First-principles data

crystal & space group & system & method & electron affinity [eV] \\
\hline
ZnHg3MgTe5(11-20) & R3m, No. 160 & 9.1 Å thick layer & MS-B86bl & 3.91 \\
Y2S3 & Pnma & (010) surface, 7.7 Å film & r²SCAN+D3(BJ) & 3.70 \\